Computed values

a CuInP2S6-type monolayer of CuAlP2S6, relaxed from a polar start, dipole pointing up by LDA (remark: the same calculation in r2SCAN+rVV10 missed its lab check; another form is lower than the polar one) -> mobile-ion displacement above the layer middle 1.249 Å